Computed values

a bilayer of H-MoSeTe (Se-Mo-Te from the bottom) on H-MoSeTe (Te-Mo-Se from the bottom) sliding from AbA BaB to AbA CbC stacking (sites lettered from the bottom, anions in capitals) was studied in optB86b-vdW (remark: not checked against measurements), where its lattice constant set equal to that of the freestanding monolayer equals 3.405 Å. Within rev-vdW-DF2, a parallel bilayer of GaSe-type AlSe on GaSe sliding from AbbA BccB to AbbA CaaC stacking (sites lettered from the bottom, anions in capitals, strained to a common lattice) (remark: not checked against measurements) is found to have a lattice constant of 3.769 Å, a change in the electrostatic potential jump, upper minus lower vacuum of 26.5 mV and a 2D ferroelectric polarization (half the magnitude of the out-of-plane dipole change per area on switching) of 0.117 pC/m. a PtSSe (Se-Pt-S from the bottom) on SnS$_2$ bilayer as its top layer slides from the AbC AbC into the AbC BcA stacking (sites lettered from the bottom, anions in capitals, strained to a common lattice) was studied in rev-vdW-DF2 (remark: not checked against measurements), where its lattice constant equals 3.651 Å, its change in the electrostatic potential jump, upper minus lower vacuum equals 81.9 mV and its 2D ferroelectric polarization (half the magnitude of the out-of-plane dipole change per area on switching) equals 0.362 pC/m. a 4-layer stack of GaS in AbbA BccB CbbC AccA stacking (sites lettered from the bottom, anions in capitals) was studied in r2SCAN+rVV10, where its lattice constant set equal to that of the freestanding monolayer equals 3.576 Å. a WS$_2$ multilayer of 6 layers in AbA CaC AbA CaC AbA BcB order (sites lettered from the bottom, anions in capitals) was studied in LDA (remark: not checked against measurements), where its lattice constant set equal to that of the freestanding monolayer equals 3.131 Å, its Δφ (electrostatic potential in vacuum, above minus below) equals -79.1 mV and its P_2D (out of plane, positive upward) equals -0.700 pC/m. a bilayer of WSiGeN4 (N-Ge-N-W-N-Si-N from the bottom) on WSi2N4 sliding from AbBcBbA BaAcAaB to AbBcBbA CbBaBbC stacking (sites lettered from the bottom, anions in capitals, strained to a common lattice) was studied in rev-vdW-DF2 (remark: not checked against measurements), where its lattice constant equals 2.933 Å, its change in the electrostatic potential jump, upper minus lower vacuum equals -86.4 mV, its 2D ferroelectric polarization (half the magnitude of the out-of-plane dipole change per area on switching) equals 0.383 pC/m and its peak interlayer shear stress (out of AbBcBbA BaAcAaB stacking) equals 1021 MPa. 6-layer MoS$_2$ with AbA BcB AbA BcB CaC BcB stacking (sites lettered from the bottom, anions in capitals) was studied in LDA (remark: not checked against measurements), where its lattice constant set equal to that of the freestanding monolayer equals 3.120 Å, its Δφ (electrostatic potential in vacuum, above minus below) equals -82.4 mV and its P_2D (out of plane, positive upward) equals -0.730 pC/m. a bilayer of SnSSe (Se-Sn-S from the bottom) on HfSe2 sliding from AbC AbC to AbC BcA stacking (sites lettered from the bottom, anions in capitals, strained to a common lattice) was studied in r2SCAN+rVV10 (remark: not checked against measurements), where its lattice constant equals 3.742 Å, its HfSe$_2$ layer biaxial strain equals -0.16 %, its biaxial mismatch strain in the SnSSe (Se-Sn-S from the bottom) layer equals 0.16 %, its magnitude of the electrostatic potential step across a lone SnSSe layer on this lattice equals 0.302 V, its change in the electrostatic potential jump, upper minus lower vacuum equals -59.7 mV and its 2D ferroelectric polarization (half the magnitude of the out-of-plane dipole change per area on switching) equals 0.264 pC/m.